(001)-oriented orthorhombic Sc2SbS surface in Pnma, No. 62, 13.1 Å slab by SCAN+rVV10 (remark: doubtful: it includes the strain energy of another functional's geometry) => E_surf 1.61 J/m^2
(110)-oriented tetragonal Ag-Ga compound Ag5Ga4 surface in I4/mmm, No. 139, 7.0 Å slab by r²SCAN => E_surf 0.51 J/m^2
(110)-oriented tetragonal Pt-Pd compound Pt3Pd2 surface in I4/mmm, No. 139, 3.9 Å slab by r²SCAN => E_surf 1.99 J/m^2
(010)-oriented triclinic La-Pd-In compound LaPd8In2 surface in P-1, No. 2, 6.2 Å slab by PET-OMat-S (machine-learned potential) => E_surf 1.11 J/m^2